First-principles data

V₂SiSb₃ [P4̄m2, No. 115]; SevenNet-l3i5 (machine-learned potential); C44 53.44 GPa; Hill-averaged Poisson ratio 0.329; aggregate compressional wave velocity V_P 4.944 km/s; isotropic aggregate V_S 2.494 km/s; θ_D from the mean sound velocity 313.9 K